| Formula | Symmetry | System | Functional | Remark | Result |
|---|---|---|---|---|---|
| ordered In₀.₅Al₀.₅N | Pmn2₁, no. 31 | under uniaxial strain of +1.6% in the [010] direction, other dimensions fixed | DFT (r2SCAN) | - | energy relative to the unstrained structure 3.093 meV/atom; σ (uniaxial, tension positive) 5.099 GPa |
| CaPdAlSi₂ | I4̄m2, no. 119 | (100)-plane biaxial strain: +1.2% | SevenNet-l3i5 (machine-learned potential) | - | energy relative to the unstrained structure 2.453 meV/atom; average in-plane normal stress (+ tensile, − compressive) 1.805 GPa |
| digallium pentatelluride | I4/m, no. 87 | uniaxially strained by +2.4% along [001] | DFT (PBEsol) | - | energy relative to the unstrained structure 3.266 meV/atom; σ (uniaxial, tension positive) 1.436 GPa |
| cobalt carbodiimide | P6₃/mmc, no. 194 | (0001)-plane biaxial strain: -2% | PET-OMAD-S (machine-learned potential) | - | energy relative to the unstrained structure 4.333 meV/atom; average in-plane normal stress (+ tensile, − compressive) -4.173 GPa |
| ordered Ga₀.₅Al₀.₅N | Cm, no. 8 | uniaxially strained by +1.5% along [100] | DFT (PBEsol) | - | energy relative to the unstrained structure 2.154 meV/atom; σ (uniaxial, tension positive) 4.218 GPa |
| wurtzite boron phosphide | - | uniaxially strained by +1.6% along [112̄0] | DFT (PBEsol) | - | energy relative to the unstrained structure 3.563 meV/atom; σ (uniaxial, tension positive) 6.158 GPa |
| strontium aluminum niobate | Fm3̄m, no. 225 | under uniaxial strain of +1.6% in the [110] direction, other dimensions fixed | PET-OMat-S (machine-learned potential) | - | energy relative to the unstrained structure 2.885 meV/atom; σ (uniaxial, tension positive) 4.632 GPa |
| Al₄P₂AsSb | Amm2, no. 38 | (001)-plane biaxial strain: -0.75% | GFN1-xTB (tight binding) | - | energy relative to the unstrained structure 0.734 meV/atom; average in-plane normal stress (+ tensile, − compressive) -0.697 GPa |
| chromium disilicide | Fddd, no. 70 | (001)-plane biaxial strain: +3% | GAM | - | energy relative to the unstrained structure 31.94 meV/atom; average in-plane normal stress (+ tensile, − compressive) 15.50 GPa |
| CuHg2BS4 | I-4 | +1.5% uniaxial strain along [100] | vdW-DF3-opt1 | - | energy relative to the unstrained structure 0.652 meV/atom; σ (uniaxial, tension positive) 0.792 GPa |
| inverse perovskite Ti₃InN | - | (001)-plane biaxial strain: -1% | DFT (PBEsol) | - | energy relative to the unstrained structure -0.345 meV/atom; average in-plane normal stress (+ tensile, − compressive) -0.514 GPa |
| ZnWN₂ | P6₃/mmc, no. 194 | (101̄0)-plane biaxial strain: -2.25% | DFT (PBEsol) | - | energy relative to the unstrained structure 19.89 meV/atom; average in-plane normal stress (+ tensile, − compressive) -14.04 GPa |
| ordered BeS₀.₅Se₀.₅ | P4̄m2, no. 115 | uniaxially strained by +1.6% along [110] | CHGNet 0.3.0 (machine-learned potential) | - | energy relative to the unstrained structure 0.542 meV/atom; σ (uniaxial, tension positive) 0.612 GPa |
| BaCaBi₂O₄I₂ | Amm2, no. 38 | +3% biaxial strain parallel to (001), zero out-of-plane strain | DFT (PBEsol) | - | energy relative to the unstrained structure 16.01 meV/atom; average in-plane normal stress (+ tensile, − compressive) 3.508 GPa |
| barium metatantalate | P3̄1m, no. 162 | (112̄0)-plane biaxial strain: +3% | SevenNet-l3i5 (machine-learned potential) | - | energy relative to the unstrained structure 11.76 meV/atom; average in-plane normal stress (+ tensile, − compressive) 3.783 GPa |
| magnesium boron nitride | P6₃/mmc, no. 194 | (0001)-plane biaxial strain: +0.75% | rVV10 | - | energy relative to the unstrained structure 0.917 meV/atom; average in-plane normal stress (+ tensile, − compressive) 1.523 GPa |
| Al2PAs | P-4m2 | -1.2% uniaxial strain along [001] | DFT (PBEsol) | - | energy relative to the unstrained structure 0.738 meV/atom; σ (uniaxial, tension positive) -0.896 GPa |
| PtNiCuAl₃ | P3m1, no. 156 | uniaxially strained by -1.2% along [11̄00] | hybrid DFT (HSE06) | doubtful | energy relative to the unstrained structure 1.033 meV/atom |
| ordered Si₀.₅Ge₀.₅ | Fmmm, no. 69 | (001)-plane biaxial strain: -1% | PET-OMAD-S (machine-learned potential) | - | energy relative to the unstrained structure 1.922 meV/atom; average in-plane normal stress (+ tensile, − compressive) -1.383 GPa |
| Mg₂Cd₂HgSeTe₄ | Cm, no. 8 | -3% biaxial strain parallel to (010), zero out-of-plane strain | SCAN+rVV10 | - | energy relative to the unstrained structure 20.43 meV/atom; average in-plane normal stress (+ tensile, − compressive) -3.379 GPa |
| GeAs₂Te₄ | R3̄m, no. 166 | (0001)-plane biaxial strain: -1.2% | r2SCAN+rVV10+SOC | - | energy relative to the unstrained structure 2.492 meV/atom; average in-plane normal stress (+ tensile, − compressive) -1.218 GPa |
| ordered Cd₀.₅Zn₀.₅Te | R3m, no. 160 | sheared by +2.25% between the [11̄00] and [0001] axes | DFT-LDA | - | energy relative to the unstrained structure 0.716 meV/atom; τ 0.331 GPa |
| TiRh2Al3 | P4/mmm | +1.5% biaxial strain in the (001) plane, other dimensions held | PET-OMat-S (machine-learned potential) | - | energy relative to the unstrained structure 6.664 meV/atom; average in-plane normal stress (+ tensile, − compressive) 4.745 GPa |
| Zn2SnSiO6 | R3 | +1.2% biaxial strain in the (11-20) plane | rigid-ion Morse (force field) | - | energy relative to the unstrained structure 3.191 meV/atom; average in-plane normal stress (+ tensile, − compressive) 4.224 GPa |
| Al₃B₂P₃As₂ | R3m, no. 160 | (0001)-plane biaxial strain: +0.75% | OFR2 | - | energy relative to the unstrained structure 1.249 meV/atom; average in-plane normal stress (+ tensile, − compressive) 1.451 GPa |
| layered lithium niobite | - | uniaxially strained by -2% along [112̄0] | MS0 | - | energy relative to the unstrained structure 5.433 meV/atom; σ (uniaxial, tension positive) -8.803 GPa |
| zirconium germanate | I4₁/amd, no. 141 | (001)-plane biaxial strain: +1% | optB88-vdW | - | energy relative to the unstrained structure 2.427 meV/atom; average in-plane normal stress (+ tensile, − compressive) 3.116 GPa |
| orthorhombic tridymite (silica) | C222₁, no. 20 | (001)-plane biaxial strain: +0.5% | PET-OMat-S (machine-learned potential) | - | energy relative to the unstrained structure 0.179 meV/atom; average in-plane normal stress (+ tensile, − compressive) 0.380 GPa |
| cadmium cyanamide | R3̄m, no. 166 | (0001)-plane biaxial strain: -0.5% | DFT (r2SCAN) | - | energy relative to the unstrained structure 0.275 meV/atom; average in-plane normal stress (+ tensile, − compressive) -0.678 GPa |
| Al₂SSe₂ | Cc, no. 9 | +2% biaxial strain parallel to (010), zero out-of-plane strain | DFT (PBEsol) | - | energy relative to the unstrained structure 4.388 meV/atom; average in-plane normal stress (+ tensile, − compressive) 1.421 GPa |
| zinc oxide | R3m, no. 160 | uniaxially strained by +1.5% along [0001] | PBEsol+D3(BJ) | - | energy relative to the unstrained structure 0.598 meV/atom; σ (uniaxial, tension positive) 1.561 GPa |
| cubic tin telluride | - | (111)-plane biaxial strain: +2% | DFT (PBEsol) | - | energy relative to the unstrained structure 4.887 meV/atom; average in-plane normal stress (+ tensile, − compressive) 1.327 GPa |